compound & case & method & remark & result \\
\hline
the reaction COOH* → COH* + O* on Ru(10-15) & - & rev-vdW-DF2 & this method missed its lab check & forward barrier E$_a$,fwd, referenced to the adsorbed reactant 0.97 eV \\
CH$_2$N(ads) → HCN(ads) + H(ads) on the Ni(111) surface & - & optB88-vdW//rev-vdW-DF2 & the same calculation in rev-vdW-DF2 missed its lab check & forward barrier E$_a$,fwd, referenced to the adsorbed reactant 0.98 eV \\
dissociation of adsorbed CH$_2$ into CH* and H* on Si-terminated Mo$_3$Si(110) & - & r2SCAN+rVV10//rev-vdW-DF2 & the same calculation in rev-vdW-DF2 missed its lab check & forward barrier E$_a$,fwd, referenced to the adsorbed reactant 0.58 eV \\
the reaction NH2* → NH* + H* on N-terminated ε-TaN(10-11) & - & RPBE//rev-vdW-DF2 & - & forward barrier E$_a$,fwd, referenced to the adsorbed reactant 1.10 eV \\
CHNH$_2$* ⟶ CHNH* + H* at the Al-terminated (110) facet of γ-phase TiAl & - & RPBE//rev-vdW-DF2 & - & forward barrier E$_a$,fwd, referenced to the adsorbed reactant 1.01 eV \\
dissociation of adsorbed SiHF$_3$ into SiHF$_2$* and F* on Si-terminated NiSi$_2$(111) & - & optB88-vdW//rev-vdW-DF2 & the same calculation in rev-vdW-DF2 missed its lab check & forward barrier E$_a$,fwd, referenced to the adsorbed reactant 1.11 eV; E$_{TS}$ − E(gas-phase reactant) 0.84 eV \\
AlH$_2$I(ads) → AlH$_2$(ads) + I(ads) on Al-terminated θ-phase CuAl$_2$(001) & - & r2SCAN+rVV10//rev-vdW-DF2 & the same calculation in rev-vdW-DF2 missed its lab check & forward barrier E$_a$,fwd, referenced to the adsorbed reactant 0.18 eV; E$_{TS}$ − E(gas-phase reactant) -1.95 eV \\
SiSiSi(ads) → Si$_2$(ads) + Si(ads) on the Rh(111) surface & - & rev-vdW-DF2 & this method missed its lab check; an adsorbate's atoms are at most weakly bonded to each other & forward barrier E$_a$,fwd, referenced to the adsorbed reactant 0.12 eV \\
surface reaction SiClF(ads) → SiCl(ads) + F(ads) on C49-TiSi$_2$(021) with Si termination (lattice parameters a < c < b) & - & optB88-vdW//rev-vdW-DF2 & the same calculation in rev-vdW-DF2 missed its lab check & forward barrier E$_a$,fwd, referenced to the adsorbed reactant 0.86 eV \\
CoI$_2$(a) → CoI(a) + I(a) on CoSi(100)-Co/Si & - & optB88-vdW//rev-vdW-DF2 & the same calculation in rev-vdW-DF2 missed its lab check & forward barrier E$_a$,fwd, referenced to the adsorbed reactant 0.67 eV \\
formation of MoBr* and NH$_2$* from Mo(NH$_2$)Br* on the Mo/N-terminated (001) facet of β-phase Mo$_2$N & - & optB88-vdW//rev-vdW-DF2 & the same calculation in rev-vdW-DF2 missed its lab check; the program warned about an electronic state & forward barrier E$_a$,fwd, referenced to the adsorbed reactant 1.15 eV \\
reaction CHNH2* → NH2* + CH* on Mo/Si-terminated tetragonal MoSi2(110) & - & optB88-vdW//rev-vdW-DF2 & the same calculation in rev-vdW-DF2 missed its lab check & forward barrier E$_a$,fwd, referenced to the adsorbed reactant 0.48 eV \\
the reaction CH3CHCH2* → CH2CHCH2* + H* on Mo(321) & - & RPBE//rev-vdW-DF2 & - & forward barrier E$_a$,fwd, referenced to the adsorbed reactant 0.35 eV; E$_{TS}$ − E(gas-phase reactant) -0.51 eV \\
reaction Ni(iPr-amd)2* → Ni(iPr-amd)* + iPr-amd* on Al/Ni-terminated NiAl(110) & iPr-amd: N,N'-diisopropylacetamidinate & rev-vdW-DF2 & this method missed its lab check; the barrier may be far too high, as the path may not begin at the reactant's lowest pose; only an estimate, as no saddle converged & forward barrier E$_a$,fwd, referenced to the adsorbed reactant 1.00 eV; E$_{TS}$ − E(gas-phase reactant) -1.07 eV \\
the reaction CH2C* → CHC* + H* on Si-terminated PtSi(011) (axes b < a < c) & - & r2SCAN+rVV10//rev-vdW-DF2 & the same calculation in rev-vdW-DF2 missed its lab check; the surface itself rearranges & forward barrier E$_a$,fwd, referenced to the adsorbed reactant 0.79 eV \\
the reaction CH2NH* → CH2N* + H* on Al-terminated Al3Ti(110) & - & rev-vdW-DF2 & this method missed its lab check & forward barrier E$_a$,fwd, referenced to the adsorbed reactant 0.75 eV; E$_{TS}$ − E(gas-phase reactant) -0.83 eV \\
CH$_2$NH(a) → CH$_2$(a) + NH(a) on the (110) face of CsCl-prototype RuSi terminated by both Ru and Si & - & rev-vdW-DF2 & this method missed its lab check & forward barrier E$_a$,fwd, referenced to the adsorbed reactant 1.44 eV; E$_{TS}$ − E(gas-phase reactant) 0.18 eV \\
scission of surface-bound CHOH into surface-bound CH and OH on Ir(111) & - & optB88-vdW//rev-vdW-DF2 & the same calculation in rev-vdW-DF2 missed its lab check & forward barrier E$_a$,fwd, referenced to the adsorbed reactant 0.62 eV \\
AlH(CH$_3$)(a) → Al(CH$_3$)(a) + H(a) on CoAl(110)-Al/Co & - & rev-vdW-DF2 & this method missed its lab check & forward barrier E$_a$,fwd, referenced to the adsorbed reactant 0.02 eV \\
the reaction Ti(N(CH3)2)2(NH2)* → Ti(HN(CH3)2)(N(CH3)2)(NH)* on N/Ti-terminated TiN(100) & - & RPBE//rev-vdW-DF2 & - & forward barrier E$_a$,fwd, referenced to the adsorbed reactant 1.12 eV \\
SiHCl$_2$(a) → SiCl$_2$(a) + H(a) on Ti$_5$Si$_3$(0001)-Si/Ti & - & optB88-vdW//rev-vdW-DF2 & the same calculation in rev-vdW-DF2 missed its lab check; the program warned about an electronic state & forward barrier E$_a$,fwd, referenced to the adsorbed reactant 0.25 eV \\
the reaction HiPr-amd* → iPr-amd* + H* on Co/Si-terminated CoSi2(110) & HiPr-amd: N,N'-diisopropylacetamidine, iPr-amd: N,N'-diisopropylacetamidinate & optB88-vdW//rev-vdW-DF2 & the same calculation in rev-vdW-DF2 missed its lab check & forward barrier E$_a$,fwd, referenced to the adsorbed reactant 0.77 eV; E$_{TS}$ − E(gas-phase reactant) -1.07 eV \\
elementary step SiClCH3* + * → SiCH3* + Cl* on tetragonal WSi2(112) with Si termination & - & optB88-vdW//rev-vdW-DF2 & the same calculation in rev-vdW-DF2 missed its lab check & forward barrier E$_a$,fwd, referenced to the adsorbed reactant 0.33 eV \\
the reaction CH3N(C)CH* → CH3NC* + CH* on W(110) & - & r2SCAN+rVV10//rev-vdW-DF2 & the same calculation in rev-vdW-DF2 missed its lab check & forward barrier E$_a$,fwd, referenced to the adsorbed reactant 0.54 eV \\
dissociation of adsorbed SiHF into SiH* and F* on Si-terminated TaSi$_2$(10$\bar{1}$2) & - & rev-vdW-DF2 & this method missed its lab check; the surface itself rearranges & forward barrier E$_a$,fwd, referenced to the adsorbed reactant 0.65 eV \\
decomposition CH$_3$CCH* → CH$_3$CC* + H* over Si-terminated IrSi(011), indexed with b < a < c & - & r2SCAN+rVV10//rev-vdW-DF2 & the same calculation in rev-vdW-DF2 missed its lab check & forward barrier E$_a$,fwd, referenced to the adsorbed reactant 1.18 eV; E$_{TS}$ − E(gas-phase reactant) -1.37 eV \\
dissociation of adsorbed TaI into adsorbed Ta and I on Al-terminated Al$_3$Ta(110) & - & RPBE//rev-vdW-DF2 & - & forward barrier E$_a$,fwd, referenced to the adsorbed reactant 0.81 eV \\
the reaction C2H5* → CH3* + CH2* on Al/Sc-terminated Al3Sc(111) & - & RPBE//rev-vdW-DF2 & - & forward barrier E$_a$,fwd, referenced to the adsorbed reactant 1.81 eV \\
the reaction CH3N(CH3)CH2CHN(CH3)CH3* → CH3N(CH3)CHCHN(CH3)CH3* + H* on Ni-terminated δ-Ni2Si(100) (axes b < a < c) & - & RPBE//rev-vdW-DF2 & - & forward barrier E$_a$,fwd, referenced to the adsorbed reactant 0.90 eV \\
the reaction CH2NH* → CH2* + NH* on Hf/N-terminated HfN(100) & - & r2SCAN+rVV10//rev-vdW-DF2 & the same calculation in rev-vdW-DF2 missed its lab check; the program warned about an electronic state & forward barrier E$_a$,fwd, referenced to the adsorbed reactant 1.33 eV; E$_{TS}$ − E(gas-phase reactant) -1.12 eV \\